{"compound": "MgZnO2", "space_group": "P4/mmm", "method": "revPBE", "calculated band gap [eV]": 1.48, "expt.": "Mg0.5Zn0.5O (alloy): band gap 4.5 eV (film, metastable solid solution)"}
{"compound": "NbW3Te8 (niobium tungsten telluride)", "space_group": "Pm, #6", "method": "r²SCAN+D3(BJ)-ATM", "calculated band gap [eV]": 0.00}
{"compound": "MgCo6Ge6 (magnesium cobalt germanide)", "space_group": "P6/mmm, #191", "method": "PBEsol", "calculated band gap [eV]": 0.00}
{"compound": "GaSnTe2 (gallium tin telluride)", "space_group": "P4/mmm, #123", "system": "(110) surface, slab thickness = 6.1 Å", "method": "r2SCAN", "calculated band gap [eV]": 0.00}
{"compound": "Hf2 N2 Se1(10-11) surface", "space_group": "P-3m1, #164", "system": "slab thickness = 5.6 Å", "method": "PBEsol", "calculated band gap [eV]": 0.00}
{"compound": "ZrSnS4", "space_group": "P2/m", "system": "sheet, 2 layers", "method": "HSE06", "calculated band gap [eV]": 1.03}
{"compound": "intermetallic TiMo", "space_group": "Cmme, #67", "method": "PBEsol", "calculated band gap [eV]": 0.00}
{"compound": "ordered Zn0.5Cd0.5In2O4", "space_group": "F-43m, #216", "method": "PBE0@PBE", "calculated band gap [eV]": 3.11}